Calculated properties

compound & system & functional & remark & result \\
\hline
bare W(110) & reaction Mo(C6H6)2 → Mo(C6H6)* + C6H6*, 1.13 nm² cell, gas at 10 Pa & transition-state theory on r²SCAN+rVV10 & this method missed its lab check on sticking probabilities; a higher saddle may lie on the way; a structure isn't fully relaxed; crowded by its periodic images; the adsorbed molecule has a nearly broken bond; with estimated vibrations & log10 of the net rate per site in s⁻¹ at 150 °C, ignoring competing reactions -4.4; log10 of the net rate per site in s⁻¹ at 250 °C, ignoring competing reactions -1.0; log10 of the net rate per site in s⁻¹ at 350 °C, ignoring competing reactions 1.4; log10 of the net rate per site in s⁻¹ at 450 °C, ignoring competing reactions 2.9 \\
Ru(0001) (clean surface) & reaction [C4H9S]* + Ru(dmpd)2 → dmpd* + [C4H9S]Ru(dmpd) (Ru(dmpd)2 = bis(2,4-dimethylpentadienyl)ruthenium) at a full inhibitor layer of butanethiol (bound by BuSH → C4H9S* + ½ H2; 5.7 per nm²), 1.57 nm² cell, gas at 10 Pa & transition-state theory on rev-vdW-DF2//r²SCAN+rVV10 & not checked against measurements; a surface atom is drawn up, over an unknown barrier; an inhibitor lifts off the surface, over an unknown barrier; from a constrained structure, not a true saddle; the final products' energy is unknown; with estimated vibrations & log10 of the net rate per site in s⁻¹ at 150 °C, ignoring competing reactions -88.0; log10 of the net rate per site in s⁻¹ at 250 °C, ignoring competing reactions -71.7; log10 of the net rate per site in s⁻¹ at 350 °C, ignoring competing reactions -60.6 \\
methylated amorphous SiO$_{2}$ as a model for SiOCH, with 2.8 Si–CH$_{3}$ nm⁻² and 1.4 OH nm⁻² & reaction O-H* + Ru(EtCp)2 → O-Ru(EtCp)* + EtCpH (Ru(EtCp)2 = bis(ethylcyclopentadienyl)ruthenium) at a full inhibitor layer of acetic acid (bound by AcOH + OH* → C2H3O2* + H2O; 0.7 per nm²), 1.45 nm² cell, gas at 10 Pa & transition-state theory on ωB97M-V//r²SCAN+rVV10 & not checked against measurements; one patch of a glass that a learned potential made; the slab may have a lower form; with estimated vibrations & log10 of the net rate per site in s⁻¹ at 150 °C, ignoring competing reactions -25.1; log10 of the net rate per site in s⁻¹ at 250 °C, ignoring competing reactions -19.8; log10 of the net rate per site in s⁻¹ at 350 °C, ignoring competing reactions -16.7 \\
a-HfO$_{2}$ with an OH site density of 6.7 sites/nm² & reaction O-H* + HfCp2Me2 → O-Hf(C5H5)Me2* + CpH (HfCp2Me2 = bis(cyclopentadienyl)dimethylhafnium) at a full inhibitor layer of aniline (bound by aniline + OH* → C6H6N* + H2O; 4.2 per nm²), 1.19 nm² cell, gas at 10 Pa & transition-state theory on rev-vdW-DF2//r²SCAN+rVV10 & not checked against measurements; from a constrained structure, not a true saddle; one patch of a glass that a learned potential made; the final products' energy is unknown; with estimated vibrations & log10 of the net rate per site in s⁻¹ at 150 °C, ignoring competing reactions -69.2; log10 of the net rate per site in s⁻¹ at 250 °C, ignoring competing reactions -56.5; log10 of the net rate per site in s⁻¹ at 350 °C, ignoring competing reactions -47.8 \\
a-Al$_{2}$O$_{3}$ with an OH site density of 7.2 sites/nm² & reaction [C6H6N]* + WF6 → F* + [C6H6N]WF5 at a full inhibitor layer of aniline (bound by aniline + OH* → C6H6N* + H2O; 4.5 per nm²), less one molecule per cell,, 1.11 nm² cell, gas at 10 Pa & transition-state theory on optB88-vdW//r²SCAN+rVV10 & not checked against measurements; from a constrained structure, not a true saddle; one patch of a glass that a learned potential made; the slab has a lower form; with estimated vibrations & log10 of the net rate per site in s⁻¹ at 250 °C, ignoring competing reactions -6.9; log10 of the net rate per site in s⁻¹ at 400 °C, ignoring competing reactions -5.5; log10 of the net rate per site in s⁻¹ at 550 °C, ignoring competing reactions -4.6 \\
amorphous Si3N4 with 4.3 NH2 and 4.3 NH per nm² & reaction [C2H3O2]* + Ru(EtCp)(NC4H4) → EtCp* + [C2H3O2]Ru(NC4H4) (Ru(EtCp)(NC4H4) = (ethylcyclopentadienyl)(pyrrolyl)ruthenium) at a full inhibitor layer of acetic acid (bound by AcOH + NH2* → C2H3O2* + NH3; 4.3 per nm²), 1.16 nm² cell, gas at 10 Pa & transition-state theory on HSE06-D3(BJ)//r²SCAN+rVV10 & not checked against measurements; from a constrained structure, not a true saddle; its edge-sharing tetrahedra may be unusually reactive; one patch of a glass that a learned potential made; the final products' energy is unknown; the slab has a lower form; with estimated vibrations & log10 of the net rate per site in s⁻¹ at 150 °C, ignoring competing reactions -60.6; log10 of the net rate per site in s⁻¹ at 250 °C, ignoring competing reactions -49.3; log10 of the net rate per site in s⁻¹ at 350 °C, ignoring competing reactions -41.7 \\
Mo(110) (clean surface) & reaction MoCl5 → MoCl4* + Cl* at a full inhibitor layer of butanethiol (bound by BuSH → C4H9S* + ½ H2; 5.9 per nm²), 1.54 nm² cell, gas at 10 Pa & transition-state theory on r²SCAN+rVV10 & not checked against measurements; each molecule is taken to wait as the bound ion; from a constrained structure, not a true saddle; the adsorbed precursor is ionized, so this holds only at about one per cell; the inhibitors move aside, over an unknown barrier; the product can fall back, so it assumes a further step that takes 1 s; the top may be a constrained point on the way into the layer; with estimated vibrations & log10 of the net rate per site in s⁻¹ at 250 °C, ignoring competing reactions -3.9; log10 of the net rate per site in s⁻¹ at 400 °C, ignoring competing reactions -3.7; log10 of the net rate per site in s⁻¹ at 550 °C, ignoring competing reactions -5.6 \\